Compound, Space group, Case, Method, m_e* [mₑ]
Zn2Ag3F7, I4/mmm, -, optB88-vdW, 0.40
In2Si2O7, C2/m, (010)-plane biaxial strain: -3%, r2SCAN, 0.38
C13H9BrN2O2S, P21/c, -, HSE06+D3, 6.81
MgHg2ZnSe4, R3m, -, r2SCAN, 0.05
Cs4RbCuSb2, R-3m, +2% uniaxial strain along [1-100], HSE06, 0.20
CI3F, Pnma, on the lattice of CBr3F, r2SCAN+D3(BJ), 0.85
Cd3Pb3SSe5, P3m1, -, TPSS, 0.21
Ag3P11, Cm, (001)-plane biaxial strain: -1.5%, mTASK, 0.51